{"compound": "gas-phase ion-pair formation e⁻ + Si(iBu)F3 → Si(iBu)F2⁺ + F⁻ + e⁻", "method": "r2SCAN-D4//ωB97X-D3(BJ)", "remark": "not checked against measurements", "thermochemical threshold energy at 0 K [eV]": 10.70}
{"compound": "formation of the GaO⁺/OH⁻ ion pair in electron collisions with free GaO(OH) molecules", "method": "ωB97M-V//ωB97X-D3(BJ)", "remark": "not checked against measurements; unsure, as CCSD(T) disagrees", "thermochemical threshold energy at 0 K [eV]": 11.76}